Computed values

* wurtzite GaN (P63mc), Ca on Ga's site next to interstitial H, charge +1, spin 1/2, about C1 symmetry, nucleus: Ga with 4 N at 1.91 to 1.98 Å, 1.98 Å from the atom with the most spin: HSE06 hybrid DFT quadrupole coupling eQVzz/h of ⁶⁹Ga 24.9 MHz, field-gradient asymmetry η 0.51, net spin on the atom (in its Voronoi cell) -0.005 electrons, net s spin on the atom (in its PAW sphere) -0.005 electrons, net p spin on the atom (in its PAW sphere) -0.010 electrons, net d spin on the atom (in its PAW sphere) 0.009 electrons